DFT results

With r2SCAN, we obtain for intermetallic Zr4PtCu (Cmmm) a closest Zr–Cu contact distance of 2.87 angstrom and a closest Zr–Pt contact distance of 2.87 angstrom.